Computed values

According to r²SCAN, the (11-20) surface of trigonal Ti₂AgAl₃ (space group P3m1, No. 156) (4.4 Å slab) has a mean nearest-neighbor separation of 2.632 Å, a film thickness (nucleus to nucleus) of 2.843 Å and a minimum distance between any two atoms of 2.568 Å. At the mBEEF level, Ca substituting for V in spinel MgV2O4 (space group Fd-3m) (12.5% Ca) (remark: not the ground state; doubtful: the cells may differ in a second way, such as a distortion that only some of them made, so their differences needn't come from the stated change) shows a D(E) averaged from about 0.4 eV below to about 0.4 eV above EF of 0.299 states/eV per atom. According to CAM-B3LYP, orthorhombic CdHg₆SeTe₆ (space group Imm2, No. 44) has a cell volume per atom of 34.6 Å^3/atom. According to r²SCAN, the (0001) surface of rhombohedral V₄Mo (space group R-3m, No. 166) (8.7 Å slab) has a surface energy per unit area of 3.17 J/m2. According to optB88-vdW, hexagonal Sr₂CoCuP₂ (space group P-6m2, No. 187) has a D(E) averaged from about 0.4 eV below to about 0.4 eV above EF of 0.598 states/eV per atom, a spin polarization P close to the Fermi level of -33.81 % and a largest single-site spin moment (m_max) of 0.867 μB. According to r²SCAN, tetragonal IrCuAl₆ (space group P4/mmm, No. 123) has an a-axis length of 3.858 Å and a cell length c of 7.786 Å. At the PET-OMat-S (machine-learned potential) level, RbCo3O6 (space group C2/m) shows a bulk modulus of 53 GPa. At the HSE06 level, the (100) surface of tetragonal RhNi (space group I4₁/amd, No. 141) (7.2 Å slab) (remark: doubtful: it includes the strain energy of another functional's geometry) shows a surface energy per unit area of 2.51 J/m2. At the r²SCAN level, substitutional Fe on the Mn site (Fe_Mn) in cubic WMn₂ (space group Fd-3m, No. 227) (1 out of 16) shows a D(E) averaged from about 0.4 eV below to about 0.4 eV above EF of 1.187 states/eV per atom. According to r2SCAN+SOC, the (11-20) surface of Sc2SnN (space group P63/mmc) (6.5 Å film) (remark: doubtful: it includes the strain energy of another functional's geometry) has a surface energy per unit area of 1.51 J/m2. At the HSE06 level, the (110) surface of orthorhombic SbPS₄ (space group C222₁, No. 20) (5.4 Å slab) shows a computed bandgap energy of 3.25 eV. At the PBEsol level, a neutral missing Nb atom (V_Nb) in tetragonal Ta₂NbIr (space group P4₂/mmc, No. 131) (periodic cell with 32 atoms) shows a D(E) averaged from about 0.4 eV below to about 0.4 eV above EF of 0.672 states/eV per atom. At the PET-OMAD-S (machine-learned potential) level, a neutral missing Si atom (V_Si) in tetragonal Ni₉SiSb₂ (space group P4/mmm, No. 123) (48-atom cell, μi = μi(pure element)) shows a formation energy E_f of 3.26 eV. At the r²SCAN level, substitutional Y on the Sn site (Y_Sn) in hexagonal Ti₂Sn (space group P6₃/mmc, No. 194) (1 out of 12) shows an a-axis length of 4.749 Å, a cell length c of 5.658 Å, an average nearest-neighbor distance at the 11-coordinate dopant site of 3.031 Å and a change in average atomic volume of 1.513 %. At the DD-r2SCANH level, Te substituting for Zn in ZnSiO3 (space group Ibam) (1 in 8) shows a computed largest gap near EF of 4.973 eV and a computed occupied-unoccupied gap of 4.973 eV. At the PET-OMat-S (machine-learned potential) level, orthorhombic MgCoAs (space group Pnma, No. 62) shows an E_f of -0.38 eV atom⁻¹. At the PBEsol+DMFT level, the (010) surface of orthorhombic Nb₅Mo (space group Cmmm, No. 65) (13.7 Å slab) shows a computed bandgap energy of 0.00 eV. According to LDA, orthorhombic ordered Ge₀.₇₅Si₀.₂₅ (space group Pmm2, No. 25) has a computed occupied-unoccupied gap of 0.000 eV. According to r²SCAN, the (010) surface of RuCo4Ni (space group Amm2) (3.8 Å film) has a magnetic moment per atom of 1.82 μ_B/atom. At the PBEsol level, substitutional Al on the Fe site (Al_Fe) (site 2 of 4) in monoclinic Y₃TiFe₈ (space group Cm, No. 8) (1 out of 24) (remark: doubtful) shows a D(E) averaged from about 0.4 eV below to about 0.4 eV above EF of 0.931 states/eV per atom, a spin polarization P close to the Fermi level of -12.31 %, a total magnetic moment per cell of 32.24 μB and a largest single-site spin moment (m_max) of 1.841 μB. According to r²SCAN, substitutional S on the O site (S_O) (site 2 of 3) in orthorhombic ordered Hf₀.₂₅Ti₀.₇₅O₂ (space group Immm, No. 71) (1 out of 32) (remark: doubtful) has a substitutional energy of 4.57 eV. According to r2SCAN+SOC, a neutral missing Ba atom (V_Ba) in tetragonal BaMg₆Sn₂ (space group P4/mmm, No. 123) (36-atom cell, μi = μi(pure element)) (remark: doubtful) has a formation energy E_f of 3.33 eV. According to HISS, TaAlB (space group Cmcm) has a D(E) averaged from about 0.2 eV below to about 0.2 eV above EF of 0.243 states/eV per atom. At the PET-MAD-S 1.6 (machine-learned potential) level, Sc5Se4S (space group I4/m) (remark: without LO-TO splitting) shows a highest phonon wavenumber at q = 0 (without LO–TO splitting) of 328 1/cm. According to r²SCAN, orthorhombic Sr₆SiGeO₂ (space group Pmn2₁, No. 31) has an E_f of -1.56 eV atom⁻¹. According to PBEsol, the (010) surface of monoclinic ScOF (space group P2₁/c, No. 14) (7.7 Å slab) has an IP of 3.85 eV. According to PET-OMat-S (machine-learned potential), the (110) surface of cubic FeCoGaSi (space group F-43m, No. 216) (7.9 Å slab) has a surface energy per unit area of 1.32 J/m2. According to r²SCAN, NiPd5Si3 (space group Amm2) has an E_f of -0.61 eV atom⁻¹. According to PBEsol+DMFT, a sheet of TiS5 (space group Cmcm) (1 layer) has a maximum PM-phase persistent d-shell moment of 0.000 μB and a max. d-shell μ_inst of 1.486 μB. According to r²SCAN, tetragonal YbRu₂Ge₂ (space group I4/mmm, No. 139) (remark: doubtful: the average over energy may be far from the value at the Fermi level itself, and can even change the other way) has a D(E) averaged from about 0.2 eV below to about 0.2 eV above EF of 2.293 states/eV per atom. According to BEEF-vdW, the (10-10) surface of Ni3Sn-type Ni₃In (9.1 Å slab) has a magnetic moment per atom of 0.15 μ_B/atom. At the r²SCAN level, substitutional Mo on the W site (Mo_W) in cubic NbWMn₄ (space group F-43m, No. 216) (1 out of 4) (remark: doubtful) shows a total magnetic moment per cell of 26.12 μB.